We ran r²SCAN+U and HSE06 on the yttrium bismuth nickel oxide YBiNi₂O₆ (R3) and found that its elastic constant (C11) is 259 GPa, its elastic constant (C12) is 133 GPa, its elastic constant (C13) is 101 GPa, its elastic constant (C33) is 186 GPa, its elastic constant (C44) is 76.8 GPa and its elastic constant (C14) is -5.2 GPa.